Simulation summary

Crystal & Space group & Functional & Remark & Result \\
\hline
Cs2WO4 & Pnma & hybrid DFT (HSE06) & - & calculated band gap 6.40 eV \\
Ti₃N₂H & Immm & DFT (r2SCAN) & - & formation energy -1.49 eV per atom \\
ordered K₀.₅Na₀.₅AuH₃ & P4/m & DFT (r2SCAN) & - & volume 14.3 Å³ per atom \\
LuSeF & Pmmn & r²SCAN+D4 & without LO-TO splitting & highest zone-center phonon 367 cm⁻¹ \\
Pt₃YH₃ & P6₃/mmc & DFT (r2SCAN) & - & formation energy -0.50 eV per atom \\
VO2F & Cc & r²SCAN+rVV10 & - & density 3.65 g/cm³; energy above competing phases 51 meV/atom; cohesive energy 5.50 eV/atom \\
Ca2Pd2Ga & C2/c & r²SCAN, from the optical spectrum & - & plasma energy of the free electrons 2.93 eV \\
Sc₅RbTe₈ & C2/m & r²SCAN+rVV10 & - & density-of-states mass of the electrons 1.85 mₑ; electron mass in the lightest direction 0.50 mₑ; electron mass in the heaviest direction 1.65 mₑ; electrons' distance to the next band at their edge 0.53 eV; density-of-states mass of the holes 0.42 mₑ; hole mass in the lightest direction 0.18 mₑ \\